Calculated properties

* CuPt₄ (space group R3̄m): MEAM (force field) (remark: without LO-TO splitting) highest optical phonon frequency at Γ 176 cm^-1
* Al₃In₃P₄Sb₂ (space group P1), neutral indium-on-antimony antisite defect (next to 1 Al and 3 In), relative to the pure elements, supercell of 24 atoms: hybrid DFT (HSE06) (remark: doubtful: it includes the strain energy of another functional's geometry) E_form 1.93 eV